Formula, System, Theory, Remark, Total electron ionization cross section at 70 eV [Å²], Total electron ionization cross section at 100 eV [Å²], Total electron ionization cross section at 200 eV [Å²], Total electron ionization cross section at 500 eV [Å²], Total electron ionization cross section at 1000 eV [Å²]
gaseous InMeI2, name: diiodo(methyl)indium, binary-encounter-Bethe (BEB) theory on Hartree-Fock orbitals with an ωB97M-V threshold, not checked against measurements, 16.9, 15.8, 11.9, 6.83, 4.12
gaseous ZnMe2(NH3), name: amminedimethylzinc, binary-encounter-Bethe (BEB) theory on Hartree-Fock orbitals with an ωB97M-V threshold, not checked against measurements, 12.4, 12.1, 9.92, 6.11, 3.83
gaseous As2, name: diarsenic, binary-encounter-Bethe (BEB) theory on Hartree-Fock orbitals with an ωB97M-V threshold, not checked against measurements, 8.32, 7.45, 5.27, 2.83, 1.65
gaseous MoF(OH), name: fluoro(hydroxo)molybdenum, binary-encounter-Bethe (BEB) theory on Hartree-Fock orbitals with an ωB97M-V threshold, not checked against measurements; Hartree-Fock's electronic state may differ from DFT's, 7.25, 7.39, 6.34, 3.99, 2.49
gaseous Te(OEt)2, name: diethoxotellurium, binary-encounter-Bethe (BEB) theory on Hartree-Fock orbitals with an ωB97M-V threshold, not checked against measurements, 18.0, 17.6, 14.1, 8.30, 5.04
gaseous In(hmds), name: (bis(trimethylsilyl)amido)indium, binary-encounter-Bethe (BEB) theory on Hartree-Fock orbitals with an ωB97M-V threshold, not checked against measurements, 29.4, 28.4, 22.4, 13.1, 7.96
gaseous YH(OMe)2, name: hydridodimethoxoyttrium, binary-encounter-Bethe (BEB) theory on Hartree-Fock orbitals with an ωB97M-V threshold, not checked against measurements; Hartree-Fock's electronic state may differ from DFT's, 13.3, 13.2, 10.7, 6.42, 3.93
gaseous BH(NH2)2, name: diaminoborane, binary-encounter-Bethe (BEB) theory on Hartree-Fock orbitals with an ωB97M-V threshold, not checked against measurements, 7.23, 7.11, 5.72, 3.39, 2.06
gaseous InO2, name: indium dioxide, binary-encounter-Bethe (BEB) theory on Hartree-Fock orbitals with an ωB97M-V threshold, not checked against measurements, 6.39, 6.58, 5.79, 3.74, 2.37
gaseous GeCl2(OH2), name: aquadichlorogermanium, binary-encounter-Bethe (BEB) theory on Hartree-Fock orbitals with an ωB97M-V threshold, not checked against measurements, 11.8, 11.3, 8.76, 5.05, 3.04
gaseous ZnMe(GeH3), name: (germyl)(methyl)zinc, binary-encounter-Bethe (BEB) theory on Hartree-Fock orbitals with an ωB97M-V threshold, not checked against measurements, 10.6, 10.1, 7.97, 4.82, 3.00
gaseous BiOCl, name: chlorooxobismuth, binary-encounter-Bethe (BEB) theory on Hartree-Fock orbitals with an ωB97M-V threshold, not checked against measurements, 8.91, 8.58, 6.71, 3.88, 2.34